Computed values

Compound	Case	Theory	Remark	Core-level Cl 2p3/2 binding-energy shift (relative to Cl bonded to Si in gaseous SiMeCl3, after adding the adsorbate-free surface's work function) [eV]
bare C54-TiSi2(001)	Cl atom (in CH3Cl2Si; bonded to Si, and to Ti of the surface; one of 2 alike) of reacted SiMeCl3 (split into CH3Cl2Si (on Si and Ti) and Cl (on Ti)), coverage 0.64 per nm²	RPBE ΔSCF on r2SCAN+rVV10 geometries	not checked against measurements; the thin slab distorts; the surface is metastable, as it has a lower form; other products may be lower	-2.42